DFT results

Task: estimate the vdW-DF-C09 result for a sheet of Hf2ZrSe6 (C2/m) (2 layers).
Answer: E_vac − E_CBM 5.19 eV